Calculated properties

| Crystal | Space group | Functional | Result |
|---|---|---|---|
| ThCoSn | P-62m | r2SCAN meta-GGA | absorptive part of the interband relative permittivity at 0.5 eV 13; absorptive part of the interband relative permittivity at 0.75 eV 24; absorptive part of the interband relative permittivity at 1 eV 33; absorptive part of the interband relative permittivity at 1.25 eV 35; absorptive part of the interband relative permittivity at 1.5 eV 31; absorptive part of the interband relative permittivity at 2 eV 27 |
| SrPdSn3 | I4mm | r2SCAN meta-GGA | N(E$_F$) 0.36 per eV per atom |
| Ba3 Ga4 Pt2 | C2/m, monoclinic | r2SCAN meta-GGA | Fermi-level DOS including spin-orbit effects 0.54 per eV per atom |
| MgTiCoIr | F-43m | r2SCAN meta-GGA | magnetic moment 0.00 μ_B/atom |